[HSE] HgHfN2 (R-3m): calculated E_g (direct) = 2.42 eV
[HSE] Sr2NBr (R-3m): calculated E_g (direct) = 2.91 eV
[HSE] Ba2LaInSe5 (Cmc2_1): calculated E_g (direct) = 1.92 eV
[r²SCAN] CsCuNpSe2S (Cmcm): calculated E_g (direct) = 0.93 eV